Calculated properties

(100)-oriented Ru₂Ir surface (space group No. 71), slab thickness = 6.8 Å
functional: GGA-PBE
surface energy: 2.93 J/m2

ordered Sc₀.₆In₀.₄N (space group No. 12)
functional: GGA-PBE
volume: 12.1 Å³/atom

InFe₃O₆ (space group No. 146), neutral vacancy on the iron sublattice (V_Fe) (site 2 of 3), 40-atom host supercell
functional: PBE+U
computed gap between filled and empty levels: 0.563 eV

AgNO2 (space group Imm2), sheet, 3 layers
functional: LAK
electron affinity: 5.79 eV